Compound	Case	Theory	Remark	Result
Cmc21 WP2(111) on R-3m RbLaS2(0001)	-	r2SCAN+rVV10	-	d_min (film–substrate) 3.45 Å; interface dipole 2.22 eV
crystalline NbScC2 on amorphous HfO2 with 2 O/nm² between them	-	r2SCAN with HSE06 band edges	a learned potential made the glass; doubtful	p-type Schottky barrier height 4.397 eV
ScNi deposited on AlGaSb2(001)	-	r2SCAN with HSE06 band edges	this method failed its lab check	n-type Schottky barrier height 0.26 eV; p-type Schottky barrier height 0.59 eV
crystalline Tc3Ru gate on amorphous ZrO2, with 7 interfacial O atoms per nm²	-	r²SCAN	a learned potential made the glass; this method failed its lab check	WF_eff 5.003 eV
PaN(111) grown on InSe(0001) [P-6m2]	-	r2SCAN+rVV10	-	d_min (film–substrate) 2.80 Å; interface dipole -1.93 eV
Ni(111) on a TiAl-ended Ti3AlN(111) substrate	-	r2SCAN+rVV10	-	interlayer distance at the interface 1.97 Å
ScRh3(111) grown on ZnSiO3(100)	-	r2SCAN+rVV10	this method failed a lab check: work of separation	work of separation W_sep 2.51 J m⁻²
interface of AlP with In0.125Al0.5625Ga0.3125As0.5P0.5, strained to GaAs (001)	-	HSE06 + SOC	-	electron barrier from AlP into In0.125Al0.5625Ga0.3125As0.5P0.5 0.467 eV; hole barrier from AlP into In0.125Al0.5625Ga0.3125As0.5P0.5 -0.392 eV; calculated energy gap of AlP 1.886 eV; calculated energy gap of In0.125Al0.5625Ga0.3125As0.5P0.5 1.961 eV
Ti2N deposited on Ge(110)	-	r²SCAN	-	interface energy E_int 1.50 J m⁻²
Be substituting for Ga or In at the In0.5Ga0.5P/GaAs(001) interface	2D concentration of 1.56×10¹⁴ atoms per cm²	r²SCAN	-	interfacial segregation energy relative to bulk GaAs -0.02 eV; interfacial segregation energy relative to bulk In0.5Ga0.5P -0.21 eV; dopant energy in bulk In0.5Ga0.5P relative to bulk GaAs 0.20 eV
vertical Bi2Te2S/phosphorene heterostructure of monolayers	-	r2SCAN+rVV10	-	adhesion energy 16.59 meV/Å²; van der Waals gap 3.543 Å; interface dipole -0.054 eV
Gd3Ga5O12(110)/PbSe(110) junction	-	r2SCAN+rVV10 with HSE06 band edges	4f levels left out	hole barrier from Gd3Ga5O12 into PbSe -3.23 eV
TiN(110)/1L-MoS2 contact	-	r2SCAN+rVV10	-	unrelaxed interfacial cleavage energy 1.328 J m⁻²; equilibrium interlayer distance deq 2.496 Å; work function Φ of the contact 3.068 eV; VL shift on addition of the two-dimensional layer 1.478 eV
BP(110) grown on BaAgSb(10-10)	-	r2SCAN+rVV10	-	work of separation W_sep 0.83 J m⁻²; d_min (film–substrate) 2.33 Å; interface dipole 1.24 eV
crystalline W3HfN4 gate on amorphous Al2O3	-	r2SCAN with HSE06 band edges	a learned potential made the glass; doubtful	p-type Schottky barrier height 3.875 eV
InF3(0001) grown on RhF3(0001)	-	r2SCAN+rVV10	-	work of separation W_sep 2.40 J m⁻²; d_min (film–substrate) 1.98 Å; interface dipole -0.10 eV
monoclinic HfZrO4(001) [ferroelectric hafnia (100)] grown on CaMoO4(001)	-	r2SCAN+rVV10	-	work of separation W_sep 2.20 J m⁻²; d_min (film–substrate) 2.23 Å; interface dipole 0.77 eV
Lu(0001)/SiC(110) [F-43m]	-	r2SCAN+rVV10 with HSE06 band edges	this method failed a lab check: a barrier's change between two metals on one substrate	n-type Schottky barrier height 0.93 eV; p-type Schottky barrier height 1.30 eV
CuBr(100) grown on ZnGeAs2(100), fit 2	-	r2SCAN+rVV10	-	closest approach of atoms across the junction 2.28 Å
BiO2(100) grown on 4H SiC(11-20)	-	r2SCAN+rVV10	-	work of separation W_sep 1.79 J m⁻²; d_min (film–substrate) 1.63 Å; interface dipole -1.53 eV
CsF(110)/AlInN2(100) [wurtzite (11-20)] junction	-	r2SCAN+rVV10 with HSE06 band edges	-	hole barrier from CsF into AlInN2 -3.65 eV; electron barrier from AlInN2 into CsF 1.18 eV
F-43m AlAs(110) on I-42d ZnCN2(110)	-	r2SCAN+rVV10	-	work of separation W_sep 0.76 J m⁻²; d_min (film–substrate) 1.91 Å; interface dipole 0.11 eV
NbAu2(10-10)/Te(10-10)	-	r2SCAN+rVV10 with HSE06 band edges	this method failed a lab check: a barrier's change between two metals on one substrate	n-type Schottky barrier height 0.23 eV; p-type Schottky barrier height 0.18 eV
Y2SiO5(10-1) grown on Pb3O4(110)	-	r2SCAN+rVV10	-	work of separation W_sep 0.66 J m⁻²; d_min (film–substrate) 2.30 Å; interface dipole 1.19 eV